First-principles data

PdNiCoWSi8 [R3m]; r2SCAN+rVV10; average DOS within approximately ±0.4 eV of the Fermi level: 0.236 states/eV per atom
NiPd5Te6 [P-3m1], under uniaxial strain of -2.25% in the [0001] direction, other dimensions fixed; WC; average DOS within approximately ±0.4 eV of the Fermi level: 0.571 states/eV per atom